Calculations on the thallium lead magnesium bromide Tl<sub>2</sub>PbMgBr<sub>6</sub> (space group P2<sub>1</sub>/c) with r²SCAN+rVV10 yield a mean Bader charge (Tl) of 0.70 e, a mean Bader charge (Pb) of 1.21 e, a mean Bader charge (Mg) of 1.72 e and a mean Bader charge (Br) of -0.72 e.